Computed values

crystal, space group, functional, result
V2Te3, "C2/m, #12", r2SCAN+rVV10, largest sphere-integrated spin magnetic moment 1.65 μB
BaAg2SiTe3S, "Cm, #8", r2SCAN+rVV10, energy separation between the two highest valence bands 1.09 eV
Cs3SbSeS3, "R3c, #161", r2SCAN+rVV10, EFG V_zz (Cs) -10.5 ×10²¹ V/m²; (V_xx − V_yy)/V_zz at the Cs site 0.18; magnitude of C_Q(Cs) 0.875 MHz; highest-frequency Cs NQR line 0.187 MHz; EFG V_zz (Sb) -2.71 ×10²¹ V/m²; (V_xx − V_yy)/V_zz at the Sb site 0.00
BaIrCuAl5, Imm2, r2SCAN, density of states at the Fermi level 0.28 per eV per atom